Simulation summary

MACE-MPA-0 (machine-learned potential) predicts that ZnCdIn4S8 in F-43m has a volume of 22.8 Å³ per atom. DFT (PBE) predicts that rhombohedral CdSnSb$_2$ in R3m, #160 has a density of states within about 0.2 eV of the Fermi level of 0.239 states/eV per atom and a mean Fermi velocity of 4.322 10⁵ m/s. DFT (PBE) gives orthorhombic IrPt$_2$ (001) in Immm, #71 (12.5 Å thick layer) a calculated band gap of 0.00 eV. vdW-DF gives the neutral F interstitial in monoclinic ZrHf$_2$N$_4$ in Pm, #6 (28-atom cell, chemical potentials of the pure elements) (remark: doubtful: it includes the strain energy of another functional's geometry) a formation energy of -2.31 eV. PBE+D3(BJ) gives rhombohedral In$_4$AlP$_2$As$_3$ (11$\bar{2}$0) in R3m, #160 (4.2 Å thick layer) an ionization energy of 5.24 eV. DFT (PBEsol) predicts that a neutral Te vacancy in rhombohedral Li$_2$GeTeO$_6$ in R3, #146 (40-atom cell, chemical potentials of the pure elements) (remark: doubtful: it includes the strain energy of another functional's geometry) has a formation energy of 10.99 eV. PBE+D3(BJ) gives a sheet of monoclinic In$_2$Ga$_4$SeS$_5$ in Cm, #8 (2L) a calculated smallest direct gap of 1.547 eV. MACE-MPA-0 (machine-learned potential) gives a C-for-P substitution in cubic Ca$_3$PCl$_3$ in Pm$\bar{3}$m, #221 (substitution level 1/4) a substitution energy of 3.93 eV. DFT (PBEsol) predicts that monoclinic TaNbP$_2$ in Pc, #7 has a bulk modulus of 211 GPa. PET-OMAD-S (machine-learned potential) predicts that Cd3HgZnTe5 in R3m has a lowest optical phonon at the zone centre (negative if imaginary) of 18.09 cm⁻¹. DFT (r2SCAN) gives a neutral Te vacancy in pyrite CuTe$_2$ (simulation box of 24 atoms) a density of states within about 0.4 eV of the Fermi level of 0.579 states/eV per atom. GFN1-xTB (tight binding) gives orthorhombic In$_3$AsP$_2$ in Cmc2$_1$, #36 a volume of 27.0 Å³ per atom. DFT (PBE) gives hexagonal Fe$_6$PbBi in P$\bar{6}$m2, #187 a magnetic moment of 1.88 μB per atom. optB88-vdW predicts that a Sr-for-Ba substitution in monoclinic BaSnS$_2$ in P2$_1$/c, #14 (substitution level 1/8) has a substitution energy of 0.07 eV. MACE-MPA-0+D3(BJ) (machine-learned potential) predicts that rhombohedral YGaO$_3$ in R32, #155 has a volume of 12.3 Å³ per atom. DFT (PBEsol) gives an Al-for-Si substitution (site 2 of 4) in monoclinic Ti$_3$PtSi$_4$ in Pm, #6 (25% Al doping) a density of states within about 0.4 eV of the Fermi level of 0.579 states/eV per atom. DFT (PBE) predicts that α-Ta$_2$C (10$\bar{1}$0) (8.0 Å thick layer) (remark: doubtful: it includes the strain energy of another functional's geometry) has a surface energy of 3.78 J/m². MACE-MPA-0 (machine-learned potential) predicts that a neutral S vacancy (next to 3 W) in hexagonal MoWS$_4$ in P$\bar{6}$m2, #187 (in-plane strain: -1% biaxial, plane: (0001), cell size: 24 atoms, μ$_i$ = μ$_i$(pure element)) (remark: doubtful: it includes the strain energy of another functional's geometry) has a formation energy of 2.71 eV. DFT (r2SCAN) predicts that a sheet of monoclinic SbBr$_3$ in C2/m, #12 (2L) has a calculated smallest direct gap of 2.683 eV. DFT (PBEsol) gives monoclinic NaLiO$_4$ (110) in P2/m, #10 (5.1 Å thick layer) a surface energy of 0.23 J/m². DFT (PBE) gives rhombohedral Si$_2$GeSn (11$\bar{2}$0) in R3m, #160 (H-terminated 4.1 Å slab) a calculated smallest direct gap of 2.020 eV. DFT-LDA gives rhombohedral Cd$_5$SSe$_4$ in R3m, #160 a calculated widest gap near the Fermi level of 0.388 eV and a calculated gap between filled and empty levels of 0.388 eV. DFT-LDA gives NiAs-type IrSn (10$\bar{1}$0) (13.8 Å thick layer) a density of states within about 0.2 eV of the Fermi level of 0.461 states/eV per atom. DFT-LDA predicts that a Br-for-Te substitution in maslovite (PtBiTe) (substitution level 1/8) has a density of states within about 0.4 eV of the Fermi level of 0.437 states/eV per atom. DFT (PBEsol) gives a neutral Zr vacancy in monoclinic Hf$_3$Zr$_2$N$_5$ in C2/m, #12 (simulation box of 30 atoms) a density of states within about 0.4 eV of the Fermi level of 0.259 states/eV per atom. EAM (force field) gives orthorhombic CoPt$_2$Ni (110) in Pmmm, #47 (6.5 Å thick layer) a surface energy of 2.38 J/m². DFT (PBEsol) predicts that cubic Ca$_2$Si (111) in Fm$\bar{3}$m, #225 (8.3 Å thick layer) has a calculated smallest direct gap of 0.865 eV. When bulk Ca2Si (Pnma) is measured, the band gap is 0.9 eV (298 K). DFT-LDA predicts that orthorhombic WMoSi$_4$ in Pmmn, #59 has a density of states within about 0.4 eV of the Fermi level of 0.129 states/eV per atom. DFT (PBEsol) predicts that monoclinic BaPbF$_2$ClI in Pm, #6 has a highest zone-centre vibration of the computed cell of 277.3 cm⁻¹. DFT (PBEsol) gives 4H hexagonal Ag (0001) (16.5 Å thick layer) a density of states within about 0.2 eV of the Fermi level of 0.294 states/eV per atom. SevenNet-l3i5 (machine-learned potential) gives a neutral B vacancy in orthorhombic BN in Fmm2, #42 (24-atom supercell, N-rich conditions) (remark: doubtful: it includes the strain energy of another functional's geometry) a formation energy of 7.48 eV. DFT (PBE) gives the (100) surface of SrAg2Sn2 in I4/mmm (6.9 Å film) a surface energy of 0.68 J/m².